yttrium scandium indium nitride YSc2InN4 (P2/m, No. 10) by DFT-PBEsol → directional harmonic mean hole mass ⟨1/mh*⟩⁻¹ 0.396 m_e, VRH shear modulus G 125.2 GPa, Hill Young's modulus EH 308.1 GPa, Poisson's ratio (Voigt–Reuss–Hill average) 0.230, vL (polycrystal) 7.785 km/s, polycrystalline shear wave velocity 4.611 km/s
CrPt5, (010) film, about 12 Å thick, with Ni for the outermost Pt by DFT-PBEsol → ⟨dNN⟩ 2.541 Å, distance between the outermost atomic planes 8.955 Å, substituent–host NN distance in the slab 2.453 Å